Simulation summary

At the r2SCAN+rVV10 level, WSbO5 (space group P1, no. 1) shows a formation energy of -1.89 eV/atom.
According to r2SCAN, Zr3Ti2Mn3 (space group P63/mcm) has a formation energy of -0.05 eV/atom.
According to r2SCAN+U+rVV10, FeZrF7 (space group C2/m, no. 12) has a formation energy of -3.42 eV/atom.
At the r2SCAN level, RbBaNbO4 (space group P212121, no. 19) shows a formation energy of -2.89 eV/atom.
At the r2SCAN level, YFe2C2 (space group Fddd, no. 70) shows a formation energy of -0.12 eV/atom.
At the r2SCAN+rVV10 level, SnTeS4 (space group P2/c, no. 13) shows a formation energy of -0.21 eV/atom.
At the r2SCAN+rVV10 level, BiMoSbSe5 (space group Pbam, no. 55) shows a formation energy of -0.33 eV/atom.
According to r2SCAN, Sr2Ca3O5 (space group C2/m, no. 12) has a formation energy of -3.09 eV/atom.
At the r2SCAN+rVV10 level, AsTeCl (space group F-43m, no. 216) shows a formation energy of -0.34 eV/atom.
According to r2SCAN, BaLa5Ir3 (space group C2/m) has a formation energy of -0.63 eV/atom.
At the r2SCAN+rVV10 level, MgAg4Bi2 (space group C2/m, no. 12) (ISPIN = 1) shows a formation energy of -0.03 eV/atom.
At the r2SCAN level, NbWCN (space group Pmm2) shows a formation energy of -0.70 eV/atom.